- wurtzite cadmium sulfide, Ge_Cd center: r2SCAN+rVV10 with HSE06 band edges (remark: a charge may not be stable) (2+/+) thermodynamic transition level above the valence band edge 1.40 eV, (2+/+) thermodynamic transition level below the conduction band edge 0.82 eV, (+/0) thermodynamic transition level above the valence band edge 1.42 eV, (+/0) thermodynamic transition level below the conduction band edge 0.81 eV
- amorphous HfO2 with 6.7 OH per nm², reaction O-[C3H9Si]* + Ru(EtCp)2 → O-Ru(EtCp)* + [C3H9Si]EtCp (Ru(EtCp)2 = bis(ethylcyclopentadienyl)ruthenium) at a full inhibitor layer of (dimethylamino)trimethylsilane (bound by SiMe3(NMe2) + H* → SiC3H9* + C2H7N; 2.5 per nm²), less one molecule per cell,, 1.19 nm² cell, gas at 10 Pa: transition-state theory on ωB97M-V//r2SCAN+rVV10 (remark: not checked against measurements; a higher saddle may lie on the way; an unconfirmed saddle; one patch of a glass that a learned potential made; with estimated vibrations) log k (base 10, k in s⁻¹) for the surface reaction from the adsorbed state at 250 °C -33.8